Compound, Symmetry, System, Functional, Remark, ΔE_sub [eV]
trigonal tantalum chromium carbide Ta4Cr2C3, P3m1, "Hf_Ta center (site 4 of 4), 1 in 16", DFT-r2SCAN, -, 0.18
monoclinic Al4In4P7As, Pm, "Ga_In center (site 3 of 4), 1 in 8", vdW-DF-cx, doubtful: it includes the strain energy of another functional's geometry, -0.39
monoclinic MoPt4Ni3 intermetallic, C2/m, "Au_Ni center (next to 4 Mo and 8 Pt), 1 in 12", DFT-HSE06, doubtful: it includes the strain energy of another functional's geometry, 0.97
cubic V6AlSn intermetallic, Pm-3, "Ge_Al center, 1 in 4", DFT-r2SCAN, "doubtful: the cells may be in different spin or electronic states, so their differences needn't come from the stated change", -1.06
trigonal Nb2Si3C5, P3m1, "B_C center (site 3 of 5), 1 in 20", r2SCAN+rVV10, -, 0.99
Ti2NbZn3, P4/mmm, "V substituting for Ti, 1 in 8", MACE-MPA-0 (machine-learned potential), -, 0.48
BaH2O7Br2, C2/c, "Se substituting for O (site 4 of 4), 1 in 14", DFT-r2SCAN, -, 2.40
cubic barium calcium ruthenium oxide Ba2CaRuO6, Fm-3m, "Ta_Ca center, 1 in 4", DFT-HSE06, not the ground state, -6.64
Mg4Zn4S5Te3, P3m1, "Br substituting for S (site 3 of 5), 1 in 15", SevenNet-0+D3(BJ) (machine-learned potential), -, 0.20
trigonal MoTaSiC3, P3m1, "B_C center (next to 3 Mo and 1 Ta), 1 in 12", TM, doubtful: it includes the strain energy of another functional's geometry, 0.57
orthorhombic Ga2Zn3Ge3N8, Cmm2, "Pb_Ga center (site 1 of 2), 1 in 4", DFT-PBEsol, -, 3.51
orthorhombic La5Co2Sn intermetallic, Fmmm, "Mn_Co center, 1 in 8", PET-OMat-S (machine-learned potential), -, 0.74